[DFT-HSE06] extra oxygen atom in an interstitial position near the boundary between Al2O3 (amorphous) and In2O3(001) (bixbyite), 2.7 Å into the amorphous Al2O3 from interface 2, bonded to 1 Al + 1 In + 1 O at charge +2, bonded to 3 Al at charge -2 (remark: one site in one model; one charge is only metastable; the defect moves or rebonds away from this site; not converged with the cell's size; its depth differs with its charge; this method missed its lab check; includes rebonding): vertical level above valence band of bixbyite In2O3 (charge -2 to -1) = 1.23 eV, E_relax after vertical transition (-2 → -1) = 1.41 eV, configuration coordinate displacement ΔQ for the -1/-2 transition = 6.1 amu^½ Å